Computed values

amorphous In-Ga oxide (In:Ga = 2:1), Ga atom (bonded to 5 O; 2.74 Å from the defect) at interstitial H (charge +1; as a hydroxyl; nearest metals In at 2.5 Å, In at 2.7 Å, Ga at 2.7 Å, In at 2.7 Å and In at 2.9 Å) by r²SCAN (remark: such values missed their lab check; a learned potential made the glass) → quadrupole coupling C_Q of ⁷¹Ga -11.4 MHz, field-gradient asymmetry η 0.30
amorphous In-Ga-Zn oxide (In:Ga:Zn = 3:2:1), Ga atom (bonded to 4 O at 1.81 to 1.91 Å), defect-free, quenched sample 3 by LAK on r2SCAN geometries (remark: such values missed their lab check; a learned potential made the glass) → quadrupole coupling C_Q of ⁷¹Ga 21.8 MHz
Ga-Zn-O in the amorphous phase (Ga:Zn at. ratio 5:1), Ga atom (neighbours O at 1.79, 1.79, 1.88 and 1.95 Å; nearest metal Ga at 2.62 Å; 2.44 Å from the defect) at an O vacancy (charge +2; the missing O was bonded to 2 Ga and 1 Zn; nearest metals Zn at 2.1 Å, Ga at 2.4 Å, Ga at 2.6 Å, Ga at 2.9 Å and Ga at 3.2 Å) by HSE06 on r2SCAN geometries (remark: such values missed their lab check; a learned potential made the glass) → quadrupole coupling C_Q of ⁷¹Ga 32.3 MHz, field-gradient asymmetry η 0.51
In-Ga-O in the amorphous phase (In:Ga at. ratio 1:5), Ga atom (bonded to 5 O; 3.62 Å from the defect) at an O vacancy holding one H (charge -1; as H on metal; the missing O was bonded to 1 In and 2 Ga; nearest metals Ga at 1.3 Å, Ga at 2.0 Å, In at 2.2 Å, Ga at 3.5 Å and Ga at 3.6 Å) by r²SCAN (remark: such values missed their lab check; a learned potential made the glass; metals trap two of the electrons, and in HSE06 such forms are almost never as stable as charge +1) → quadrupole coupling C_Q of ⁷¹Ga 13.4 MHz, field-gradient asymmetry η 0.75